First-principles data

Calculations on Mn2GeI6 (space group P-31m) with r2SCAN+U+rVV10 yield an exfoliation energy of 13.0 meV/Å², an exfoliation energy of 66 meV/atom and a layer ionisation energy of 6.12 eV.
Calculations on Ca2GeBr6 (space group P-31m) with r2SCAN+rVV10 yield an exfoliation energy of 10.6 meV/Å², an exfoliation energy of 53 meV/atom, a layer ionisation energy of 6.97 eV and a layer electron affinity of 2.90 eV.
With r2SCAN+rVV10, we obtain for Ba6AuAs2 (space group C2/m) an exfoliation energy of 33.8 meV/Å², an exfoliation energy of 220 meV/atom, a layer states at Fermi level of 1.12 per eV per atom, a layer work function of 2.69 eV and a layer thickness between outermost nuclei of 3.56 Å.
Calculations on C7H7AgO3S (space group P2_1/c) with r2SCAN+rVV10 yield an exfoliation energy of 11.5 meV/Å², an exfoliation energy of 7 meV/atom, a layer ionisation energy of 4.77 eV, a layer electron affinity of 1.38 eV and a layer thickness between outermost nuclei of 15.17 Å.
Calculations on Bi2Sn3Te6 (space group R-3m) with r2SCAN+rVV10 yield an exfoliation energy of 18.9 meV/Å², an exfoliation energy of 29 meV/atom and a layer ionisation energy of 4.80 eV.
Calculations on TiSbTe4 (space group C2/m) with r2SCAN+rVV10 yield an exfoliation energy of 20.1 meV/Å², an exfoliation energy of 96 meV/atom, a layer states at Fermi level of 0.31 per eV per atom, a layer work function of 5.26 eV and a layer thickness between outermost nuclei of 3.47 Å.
With r2SCAN+rVV10, we obtain for CrSnSe3 (space group R-3) an exfoliation energy of 22.2 meV/Å², an exfoliation energy of 82 meV/atom and a layer ionisation energy of 5.58 eV.
With r2SCAN+rVV10, we obtain for YSiTe3 (space group P-31m) an exfoliation energy of 15.3 meV/Å², an exfoliation energy of 69 meV/atom and an exfoliation energy from a better stacking of 15.5 meV/Å².
Calculations on GdHBrCl (space group P-3m1) with r2SCAN+rVV10 yield an exfoliation energy of 13.4 meV/Å², an exfoliation energy of 42 meV/atom, a layer step in vacuum level of 0.04 eV and a layer thickness between outermost nuclei of 3.68 Å.
Calculations on Ba8CuAu3 (space group R-3m) with r2SCAN+rVV10 yield an exfoliation energy of 29.7 meV/Å², an exfoliation energy of 190 meV/atom, a layer states at Fermi level of 0.59 per eV per atom, a layer work function of 2.63 eV and a layer thickness between outermost nuclei of 3.43 Å.
Calculations on HfTeSe (space group C2/m) with r2SCAN+rVV10 yield an exfoliation energy of 18.7 meV/Å², an exfoliation energy of 81 meV/atom and a layer ionisation energy of 5.05 eV.
Calculations on molybdenum(IV) telluride (space group Cmce) with r2SCAN+rVV10 yield an exfoliation energy of 19.9 meV/Å², an exfoliation energy of 72 meV/atom, an exfoliation energy from a better stacking of 22.6 meV/Å² and a layer ionisation energy of 5.08 eV.
With r2SCAN+rVV10, we obtain for La6TeBr8 (space group R-3) an exfoliation energy of 13.4 meV/Å², an exfoliation energy of 43 meV/atom, a layer states at Fermi level of 0.48 per eV per atom, a layer work function of 3.77 eV and a layer thickness between outermost nuclei of 7.16 Å.
Calculations on FeCrO2F2 (space group Pmm2) with r2SCAN+U+rVV10 yield an exfoliation energy of 26.8 meV/Å², an exfoliation energy of 52 meV/atom, a layer step in vacuum level of 0.31 eV, a layer thickness between outermost nuclei of 4.25 Å and a layer spacing in the crystal of 5.57 Å.
Calculations on PbMg3Br8 (space group R-3m) with r2SCAN+rVV10 yield an exfoliation energy of 11.0 meV/Å², an exfoliation energy of 51 meV/atom and a layer ionisation energy of 6.75 eV.
Calculations on InGaTeSe (space group P3m1) with r2SCAN+rVV10 yield an exfoliation energy of 15.2 meV/Å², an exfoliation energy of 54 meV/atom, an exfoliation energy from a better stacking of 15.6 meV/Å² and a layer step in vacuum level of 0.23 eV.